Calculated properties

Q: What does a mean-field microkinetic model on r²SCAN+rVV10//rev-vdW-DF2 (worse than guessing on published processes) give for thermal atomic layer deposition of Ir on Ir(100) from IrF6 and Si2H6, with IrF6 dosed first (doses: 10 Pa for 2 s then 100 Pa for 10 s, with 5 s purges) (remark: this model missed its lab check; some by-products' volatility is assumed; no growth of Ir, with solid Ir4Si5 favoured; that may be false, as this functional puts deposition too far uphill)?
A: The net growth per cycle (GPC) of Ir at 100 °C is 0.00 atoms/nm².